Computed values

According to optB88-vdW//rev-vdW-DF2, CH3NC(CH3)NCH2 adsorbed on Ni-terminated δ-Ni2Si(100) (axes b < a < c) (remark: the same calculation in rev-vdW-DF2 missed its lab check) has a surface binding energy of the adsorbate, E_b (negative if bound) of -2.75 eV and a formation energy relative to CH₄(g), NH₃(g) and H₂(g) of 3.28 eV.